First-principles data

- Be2MgP2 (P-3m1): r2SCAN+rVV10 heat of formation -0.6 eV per atom
- Rb2FeAuF6 (C2/m): r2SCAN+U heat of formation -2.4 eV per atom
- ZnZr2 (I4/mmm): PBE heat of formation -0.2 eV per atom
- Cs3Fe4(PO4)4 (Pm): r2SCAN heat of formation -2.2 eV per atom
- F6MnNi (R-3): r2SCAN heat of formation -2.5 eV per atom
- Li2Si2S5 (I-4): r2SCAN heat of formation -1.0 eV per atom
- NaCuFe2O4 (P21): r2SCAN+rVV10 heat of formation -1.5 eV per atom
- chalcopyrite As2GeMg: HSE06 heat of formation -0.3 eV per atom
- AuCl2Rb (C2/m): r2SCAN+rVV10 heat of formation -1.3 eV per atom
- NiSnO2(OH)2 (P21): r2SCAN+rVV10 heat of formation -1.4 eV per atom
- AsHgRb (P6_3/mmc): r2SCAN+rVV10 heat of formation -0.4 eV per atom
- CoDy2IrO6 (P2_1/c): r2SCAN heat of formation -2.5 eV per atom
- CuI (Pa-3): r2SCAN+rVV10 heat of formation -0.1 eV per atom; vs experiment: CuI (marshite, F-43m): formation enthalpy -67.8 kJ/mol (298 K)
- FeLi2S2 (P3m1): PBE heat of formation -0.9 eV per atom
- BaLi4SrTe4 (P-3m1): HSEsol heat of formation -1.5 eV per atom
- Cd3Mn2O5 (C2/m): r2SCAN+U heat of formation -1.6 eV per atom
- Na2Nb3O6 (P-62m): r2SCAN heat of formation -2.5 eV per atom
- LiGd2TaO6 (P21/c): PBE heat of formation -3.1 eV per atom
- Rh4SbTe7 (R3): r2SCAN heat of formation -0.5 eV per atom
- beta-BiI: r2SCAN+D4 heat of formation -0.3 eV per atom; vs experiment: formation enthalpy -13.33 kcal/mol (298 K)
- LiPbSc (F-43m): r2SCANh heat of formation -0.4 eV per atom
- Cu3PaS4 (P-43m): r2SCAN heat of formation -0.5 eV per atom
- CdO4S (I4_1/a): r2SCAN heat of formation -1.5 eV per atom; vs experiment: CdO4S (Pmn21): formation enthalpy -926.17 kJ/mol (298 K)
- CsSeTl (C2/m): PBE heat of formation -0.8 eV per atom